trigonal Mo2SSe2Te [P3m1, #156], +2% (0001) biaxial strain / rev-vdW-DF2 / E(ε) − E(0): 10.08 meV atom⁻¹ / avg. in-plane stress (+ = tension): 3.850 GPa